[r2SCAN+rVV10//rev-vdW-DF2] SiH2I2(a) → SiH2I(a) + I(a) on Si-terminated NiSi2(111) predosed to a coverage of 15.6 Ni atoms/nm², 1.15 nm² cell (remark: the same calculation in rev-vdW-DF2 missed its lab check on clean surfaces' barriers; an adsorbed state may be short-lived; it may split as it lands): barrier height from the adsorbed reactant to the transition state = 0.02 eV
[r2SCAN + one-dimensional multiphonon theory with HSE06 coupling] monoclinic gallium(III) oxide, palladium-on-gallium substitution, on the Ga site with 6 O neighbours at a mean 2.00 Å, net spin 1 μB at charge 0 and 2 μB at charge -1 (remark: the host also self-traps holes; from an extrapolated curve; other routes probably dominate; such values missed their lab check badly, and real capture can be far faster): σ_p (direct multiphonon, 300 K, q = -1) = 6.2e-19 cm²
[PBEsol on HSE06 geometries] HZO (HfZrO4) (space group Pc), vacancy–lanthanum complex (V(O)–La(Hf)), polar orthorhombic phase, Hf and Zr in alternate (001) planes, charge +2, spin 1/2, on the O site with 2 Hf and 1 Zr at a mean 2.11 Å, about C1 symmetry, nucleus: Hf with 7 O at 2.09 to 2.20 Å, 2.14 Å from the atom with the most spin (remark: the defect's images may have set the spin's place; the isotropic part lacks core polarization): Hf-177 isotropic HFCC = -14.0 MHz, axial part (A∥ − A_iso)/2 of the ¹⁷⁷Hf hyperfine tensor = -0.43 MHz
[r2SCAN on HSE06 geometries] monoclinic hafnia (space group P2_1/c), silicon–aluminum complex (Si(Hf)–Al(Hf)), charge 0, spin 1/2, about C1 symmetry, nucleus: O with 4 Hf at 2.14 to 2.32 Å, 2.49 Å from the atom with the most spin (remark: a lower, rearranged state exists): ¹⁷O quadrupole coupling constant = -0.85 MHz, spin-up minus spin-down electron count in the atom's Voronoi cell = 0.047 electrons
[r²SCAN] amorphous InGaZnO_x (In/Ga/Zn molar ratio 4/1/1), O atom (bonded to 4 In; 3.48 Å from the defect) at an O vacancy (charge 0; the missing O was bonded to 4 In; nearest metals In at 1.9 Å, In at 2.2 Å, In at 2.3 Å, In at 2.7 Å and In at 3.9 Å) (remark: such values missed their lab check; a learned potential made the glass): ¹⁷O quadrupolar coupling constant C_Q = -3.66 MHz, electric-field-gradient (EFG) asymmetry η = 0.49
[r²SCAN] nitrogen vacancy near the interface of (0001)-oriented GaN with Al2SiO5, 6.1 Å into the GaN from interface 2, the N face, (000-1), of GaN against Al2SiO5, at a site bonded to 4 Ga (remark: one site in one model; a metastable level in HSE06; not converged with the cell's size; an unsure charge correction; the same calculation in HSE06 missed its lab check): (+3/+2) charge transition level above the VBM of GaN = 0.42 eV
[r2SCAN ΔSCF] amorphous indium-zinc oxide (1:1 In:Zn), Zn atom (with a share of the trapped electrons; neighbours O at 1.98, 2.02 and 2.10 Å; nearest metal In at 2.72 Å; 4.08 Å from the defect) at interstitial H (charge -1; as a hydroxyl; nearest metals Zn at 2.5 Å, Zn at 2.6 Å, Zn at 2.7 Å, In at 2.9 Å and Zn at 3.2 Å) (remark: not checked against measurements; a learned potential made the glass; it may ionize in a larger cell; metals trap two of the electrons, and in HSE06 such forms are almost never as stable as charge +1; without the cell's charged background, about 0.2 eV higher per unit of positive charge): Zn 2p XPS binding energy shift vs. the mean over Zn atoms in the defect-free film = -0.19 eV
[GGA-PBEsol] bare Mo(110) surface, band of the antisymmetric C-H stretch of CH2 bonded to C and three Mo (one mode per cell) at the reacting site before the step Et* → CH2=CH2* + H* (earlier: Et is adsorbed alone), 1.1 nm² cell: average length of the stretching bonds = 1.145 Å
[GGA-PBEsol] β-Si3N4(0001) with 6.0 NH2 and 6.0 NH per nm², band of the N-C stretch of CH2 bonded to C and N (mixed with the C-C stretch of CH3 bonded to C; rock of CH3 bonded to C; the lower in wavenumber of 2 such; one mode per cell) at the reacting site after the step N-H* + Hf(NEtMe)4 → N-Hf(NEtMe)3* + HNEtMe, 1.5 nm² cell (remark: such values missed their lab check in r2SCAN+rVV10; the product may have lower forms): harmonic vibrational wavenumber ν̃ = 869 cm-1
[LAK on r2SCAN geometries] amorphous In-Ga-Zn oxide (In:Ga:Zn = 2:1:3), Zn atom (bonded to 5 O at 1.95 to 2.14 Å), defect-free, quenched sample 6 (remark: such values missed their lab check; a learned potential made the glass): C_Q(⁶⁷Zn) = 10.0 MHz
[optB88-vdW//rev-vdW-DF2] the reaction CH3CC* → CH2CC* + H* on Al-terminated D023-ZrAl3(110) (remark: not checked against measurements): reaction energy with each species adsorbed separately = 0.12 eV
[HSE06 on r2SCAN+rVV10 geometries] perovskite BaTiO3 with 2 La for Ba and 2 Ga for Ti in 8 formula units, one quasi-random cell, stress-free (remark: not checked against measurements): E − 0.75 E(perovskite BaTiO3) − 0.25 E(perovskite LaGaO3) = 30.3 meV per formula unit
[G0W0@ωB97X-D3(BJ)//ωB97X-D3(BJ)] gaseous Sb(OEt)3, name: triethoxoantimony (remark: not checked against measurements): binding energy of occupied level 8 counted down from the HOMO, degenerate levels counted once = 13.5 eV, binding energy of occupied level 9 counted down from the HOMO, degenerate levels counted once = 13.9 eV, binding energy of occupied level 10 counted down from the HOMO, degenerate levels counted once = 14.1 eV, binding energy of occupied level 11 counted down from the HOMO, degenerate levels counted once = 14.5 eV, binding energy of occupied level 12 counted down from the HOMO, degenerate levels counted once = 15.6 eV, binding energy of occupied level 13 counted down from the HOMO, degenerate levels counted once = 15.8 eV
[r2SCAN molecular dynamics] clean Si0.5Ge0.5(100)-p(2×2) surface with buckled dimers, one impact of a neutral 50 eV Ar atom, incident at 30° from the normal, on a line that passes 1.60 Å from Ge 1.5 Å below the top and 0.75 Å from Ge 2.9 Å below the top, slab at 0 K, depths below the host's highest atom, negative above it (remark: one trajectory, not a mean): kinetic energy of the projectile at t = 0.8 fs = 50.04 eV, kinetic energy of the projectile at t = 5 fs = 50.00 eV, kinetic energy of the projectile at t = 9.2 fs = 49.80 eV, kinetic energy of the projectile at t = 13.4 fs = 49.10 eV, kinetic energy of the projectile at t = 17.7 fs = 47.13 eV, kinetic energy of the projectile at t = 22 fs = 42.04 eV
[optB88-vdW on rev-vdW-DF2 geometries] clean rutile TiO2(110) slab, ordered monolayer of the sulfonic acid C4H10O3S (R-SO3H → RSO3* + H*, R = butyl, H* on a surface anion) (remark: not checked against measurements; sensitive to the slab's thickness; a small difference, which magnifies errors): reaction energy per additional molecule as coverage goes from 2.61 to 3.49 nm⁻² (negative if favourable) = -1.4 eV
[RPBE ΔSCF on r2SCAN+rVV10 geometries] pristine Pt(111), O atom (bonded to O, and to Pt of the surface) of intact adsorbed O2, coverage 0.94 per nm²: O 1s core-level binding energy (CLBE, Fermi-level reference, aligned to one measured peak) = 530.65 eV
[LAK on r2SCAN geometries] amorphous In-Ga oxide (In:Ga = 2:1), O atom (bonded to 3 In and 1 Ga at 1.84 to 2.26 Å), defect-free, quenched sample 3 (remark: such values missed their lab check; a learned potential made the glass): ¹⁷O quadrupolar coupling constant C_Q = 2.37 MHz
[rev-vdW-DF2] Ir(111)-(2×2)-O (fcc hollow, 1/4 ML), band of the antisymmetric Ru-C stretch of CH bonded to two C and Ru (mixed with the skeletal bend at Ru bonded to 10 C; skeletal bend at C bonded to three C and Ru; the higher in wavenumber of 2 such; one mode per cell) at the reacting site after the step Ru(EtCp)2 → C14H17Ru* + H* (Ru(EtCp)2 dissociates at a C-H bond of an ethyl's CH3), 1.0 nm² cell (remark: such values missed their lab check in r2SCAN+rVV10; the product may have lower forms): harmonic vibrational wavenumber ν̃ = 436 cm-1
[rev-vdW-DF2] alpha-cristobalite SiO2 (101) surface carrying 4.9 × 10¹⁴ single silanols/cm², band of the Hf-O stretch of OH bonded to Hf and Ti (mixed with the Hf-O stretch of O bonded to Hf and Ti; skeletal bend at Ti bonded to three Cl and two O; one mode per cell) at the reacting site after the step Hf-O-H* + TiCl4 → Hf-O-TiCl3* + HCl (earlier: HfCl4 binds at O-H and loses Cl as HCl, then H2O replaces the grafted group's Cl with OH, releasing HCl (three times)), 1.6 nm² cell (remark: such values missed their lab check in r2SCAN+rVV10; the product may have lower forms): harmonic vibrational wavenumber ν̃ = 537 cm-1
[PBEsol on HSE06 geometries] hafnon (hafnium silicate), copper-on-hafnium substitution, charge -1, spin 1, about C2v symmetry, nucleus: Cu with 6 O at 1.99 to 2.18 Å, part of the defect and with the most spin (remark: transition-metal guests' couplings missed their lab check; the orbital term is left out, and may be large): axial hyperfine parameter b of copper-63 (A∥ = a_iso + 2b) = 12.2 MHz
[HISS] bixbyite yttria, copper-on-yttrium substitution, on the Y site with 6 O neighbours at a mean 2.28 Å, net spin 1 μB at charge +1 and 2 μB at charge 0, in a metastable form at charge +1 (remark: may be a broken-symmetry spin state; the host itself traps this carrier about as well; this method missed its lab check): (1+/0) CTL above the VBM = 1.10 eV, donor ionization energy (1+/0) = 5.32 eV
[r2SCAN molecular dynamics] initially bare diamond(100), with symmetric dimers (2×1), then modified (added F: 7.9 per nm²), recoil ejection of F from the surface, kick along the outward normal to the F atom, which has 1 F-C bond to the surface and is outermost, 1.01 nm² cell at 0 K, one trajectory after a recoil of 5.645 eV: mag. moment on the F (atomic spheres, 7.58 fs) = 0.00 Bohr magnetons, mag. moment on the F (atomic spheres, 17.68 fs) = 0.00 Bohr magnetons, mag. moment on the F (atomic spheres, 32.22 fs) = 0.51 Bohr magnetons, mag. moment on the F (atomic spheres, 50.41 fs) = 0.62 Bohr magnetons
[rev-vdW-DF2] Y_Mo–V_Se complex in free-standing monolayer 2H-MoSe2 (remark: not checked against measurements): formation energy when neutral (from hcp Y, bcc Mo and solid Se) = 2.39 eV
[r2SCAN+rVV10] Lu-doped layered hexagonal GaN (33.3% of cation sites, layers held flat), clamped to the wurtzite phase's (0001) plane at +1% biaxial strain, one quasi-random Ga32Lu16N48 cell: effective coordination number of Ga = 3.2, average first-shell bond length of Ga = 1.902 Å, effective coordination number of Lu = 4.3, average first-shell bond length of Lu = 2.162 Å, effective coordination number of N = 3.1, average first-shell bond length of N = 1.956 Å